Q: What does HSE06 give for B4C in Cm?
A: The lattice thermal conductivity along a at 300 K by the Boltzmann equation in HSE06 is 168.12 W/(m K), the lattice thermal conductivity along b at 300 K by the Boltzmann equation in HSE06 is 173.60 W/(m K), the lattice thermal conductivity along c at 300 K by the Boltzmann equation in HSE06 is 171.92 W/(m K), the free path beyond which half of the heat is carried at 300 K by the Boltzmann equation in HSE06 is 458.4 nm, the mean lattice thermal conductivity with one isotope of each element at 300 K by the Boltzmann equation in HSE06 is 201.89 W/(m K) and the share of the heat-carrying phonons' scattering that is by four-phonon collisions at 300 K by the Boltzmann equation in HSE06 is 0.9 %.
Measurements on B4C (R-3m) find a thermal conductivity of 0.3 W/(cm K) (300 K).

Q: What does HSE06 give for CuV2O6 in P-1 (remark: without scattering by spins)?
A: The lattice thermal conductivity along a at 300 K by the Boltzmann equation in HSE06 is 6.12 W/(m K), the lattice thermal conductivity along b at 300 K by the Boltzmann equation in HSE06 is 4.29 W/(m K), the lattice thermal conductivity along c at 300 K by the Boltzmann equation in HSE06 is 3.87 W/(m K), the mean lattice thermal conductivity with one isotope of each element at 300 K by the Boltzmann equation in HSE06 is 4.49 W/(m K) and the lattice thermal conductivity in its best direction at 300 K by the Boltzmann equation in HSE06 is 6.53 W/(m K).

Q: What does HSE06 give for Ge3P4 in P-43m?
A: The lattice thermal conductivity along a at 300 K by the Boltzmann equation in HSE06 is 24.71 W/(m K), the lattice thermal conductivity along b at 300 K by the Boltzmann equation in HSE06 is 24.71 W/(m K), the lattice thermal conductivity along c at 300 K by the Boltzmann equation in HSE06 is 24.71 W/(m K), the free path beyond which half of the heat is carried at 300 K by the Boltzmann equation in HSE06 is 97.6 nm, the mean lattice thermal conductivity with one isotope of each element at 300 K by the Boltzmann equation in HSE06 is 29.98 W/(m K) and the share of the heat-carrying phonons' scattering that is by four-phonon collisions at 300 K by the Boltzmann equation in HSE06 is 6.2 %.

Q: What does HSE06 give for calcite-type InBO3?
A: The lattice thermal conductivity along a at 300 K by the Boltzmann equation in HSE06 is 15.93 W/(m K), the lattice thermal conductivity along b at 300 K by the Boltzmann equation in HSE06 is 15.93 W/(m K), the lattice thermal conductivity along c at 300 K by the Boltzmann equation in HSE06 is 16.15 W/(m K), the free path beyond which half of the heat is carried at 300 K by the Boltzmann equation in HSE06 is 51.9 nm, the mean lattice thermal conductivity with one isotope of each element at 300 K by the Boltzmann equation in HSE06 is 16.17 W/(m K) and the share of the heat-carrying phonons' scattering that is by four-phonon collisions at 300 K by the Boltzmann equation in HSE06 is 4.5 %.

Q: What does HSE06 give for AgIn3Sb2Te2 in P-4m2 (remark: k-mesh untested)?
A: The lattice thermal conductivity along a at 300 K by the Boltzmann equation in HSE06 is 3.86 W/(m K), the lattice thermal conductivity along b at 300 K by the Boltzmann equation in HSE06 is 3.86 W/(m K), the lattice thermal conductivity along c at 300 K by the Boltzmann equation in HSE06 is 2.37 W/(m K), the mean lattice thermal conductivity with one isotope of each element at 300 K by the Boltzmann equation in HSE06 is 3.38 W/(m K) and the lattice thermal conductivity in its best direction at 300 K by the Boltzmann equation in HSE06 is 3.86 W/(m K).

Task: estimate the HSE06 result for AgMg2InS4 in Cm.
Answer: lattice thermal conductivity along a at 300 K by the Boltzmann equation in HSE06 1.73 W/(m K), lattice thermal conductivity along b at 300 K by the Boltzmann equation in HSE06 3.28 W/(m K), lattice thermal conductivity along c at 300 K by the Boltzmann equation in HSE06 2.26 W/(m K), free path beyond which half of the heat is carried at 300 K by the Boltzmann equation in HSE06 10.0 nm, mean lattice thermal conductivity with one isotope of each element at 300 K by the Boltzmann equation in HSE06 2.41 W/(m K) and share of the heat-carrying phonons' scattering that is by four-phonon collisions at 300 K by the Boltzmann equation in HSE06 24.3 %

Q: What does HSE06 give for Zn2SnGeP4 in I-4?
A: The lattice thermal conductivity along a at 300 K by the Boltzmann equation in HSE06 is 33.00 W/(m K), the lattice thermal conductivity along b at 300 K by the Boltzmann equation in HSE06 is 33.00 W/(m K), the lattice thermal conductivity along c at 300 K by the Boltzmann equation in HSE06 is 32.86 W/(m K), the free path beyond which half of the heat is carried at 300 K by the Boltzmann equation in HSE06 is 454.0 nm, the mean lattice thermal conductivity with one isotope of each element at 300 K by the Boltzmann equation in HSE06 is 35.68 W/(m K) and the share of the heat-carrying phonons' scattering that is by four-phonon collisions at 300 K by the Boltzmann equation in HSE06 is 9.5 %.

Q: What does HSE06 give for spinel ZnIn2O4?
A: The lattice thermal conductivity along a at 300 K by the Boltzmann equation in HSE06 is 17.09 W/(m K), the lattice thermal conductivity along b at 300 K by the Boltzmann equation in HSE06 is 17.09 W/(m K), the lattice thermal conductivity along c at 300 K by the Boltzmann equation in HSE06 is 17.09 W/(m K), the free path beyond which half of the heat is carried at 300 K by the Boltzmann equation in HSE06 is 111.6 nm, the mean lattice thermal conductivity with one isotope of each element at 300 K by the Boltzmann equation in HSE06 is 17.26 W/(m K) and the share of the heat-carrying phonons' scattering that is by four-phonon collisions at 300 K by the Boltzmann equation in HSE06 is 5.0 %.